DFT results

[r2SCAN] In4Ag3O8 [R-3m] (remark: the magnetic order is undecided): magnetic moment = 0.06 μB/atom
[HSE06, of the electrons alone, at long wavelengths] WCa2SrO6 [R3]: birefringence = 0.028, refractive index = 1.914
[r2SCAN+rVV10] K2Ge2SiO7 [P-421m]: formation energy = -2.24 eV/atom
[r2SCAN] NiPrSb2 [P4/nmm]: bulk modulus = 76 GPa
[r2SCAN] Pd3Te2 [I4132]: bulk modulus = 95 GPa
[HSE06] Ca8Sb2Te5 [Cmcm]: calculated least direct gap = 1.76 eV
[an optimally tuned hybrid (PBE-based)] CsSbSe2 [P-1]: tuned share of exact exchange at short range = 31.3 %, spread of the Wannier function that it's tuned on = 2.92 Å²
[r2SCAN+rVV10] CdCuLiSiSe2S2 [C2]: formation energy = -0.79 eV/atom